Computed values

compound  case  theory  remark  adsorption energy of the unreacted molecule (negative = exothermic) [eV]
fluorinated alpha-Al₂O₃(0001), 15.3 F/nm²  ligand transfer F* + HCOOH → HCOO* + HF, which hands HCOO to a top Al atom (originally bonded to 3 O and 3 F), 1.37 nm² cell  r2SCAN+rVV10  not checked against measurements  -0.28